Calculated properties

When an In atom (neighbours O at 2.09, 2.10, 2.10, 2.12 and 2.15 Å; nearest metal Zn at 3.19 Å; 2.67 Å from the defect) at interstitial H (charge +1; as a hydroxyl; nearest metals Ga at 2.5 Å, In at 2.7 Å, In at 2.7 Å, In at 2.8 Å and Zn at 3.1 Å) in low-density amorphous InGaZnO4 (5.53 g/cm³) is calculated with r²SCAN ΔSCF (remark: not checked against measurements; a learned potential made the glass; without the cell's charged background, about 0.2 eV higher per unit of positive charge), the In 3d XPS binding energy shift vs. the mean over In atoms in the defect-free film is 0.13 eV.

We ran DFT (PBEsol) on perovskite-type SrTiO3 in which barium replaces 3 of the strontium atoms in 4 formula units (lowest arrangement found, (110) film at 0% biaxial strain, space group Pm, pseudocubic axes a ≤ b, single domain at 0 K and fixed strain) (remark: the same calculation in r2SCAN+rVV10 missed its lab check; for one orientation of the dopants; the cell is polar, so this may be a frozen ferroelectric's response; omits the quantum motion that keeps real SrTiO3 non-polar) and found that its out-of-plane dielectric constant between fields of ±1 MV/cm is 63.1, its field-induced polarization perpendicular to the film at 1 MV/cm, for the stiffer field polarity is 4.47 μC/cm² and its energy stored per unit volume at a through-thickness field of 1 MV/cm of the stiffer polarity is 2.14 J/cm³.